Calculated properties

formula & symmetry & theory & self-trapped hole level depth [eV] & hole self-trapping energy [eV] \\
\hline
paranatrolite (Na$_2$Al$_2$Si$_3$O$_{10}$·3H$_2$O) & - & r²SCAN & 2.72 & 1.104 \\
S$_8$O (octasulfur monoxide) & Pca2$_1$, #29 & r2SCAN+rVV10 & 0.60 & 0.123 \\